| compound | space group | case | theory | remark | dopant segregation energy at the site closest to the fault plane, taken from the side of the polar fault with the lower dopant energy, negative values meaning segregation is favored [eV] | dopant segregation energy at the most favorable site near the fault, taken from the side of the polar fault with the lower dopant energy, negative values meaning segregation is favored [eV] |
|---|---|---|---|---|---|---|
| GaN | P63mc | O on N's site at the extrinsic stacking fault on (0001), charge +1 | DFT-r2SCAN | not checked against measurements | 0.181 | 0.005 |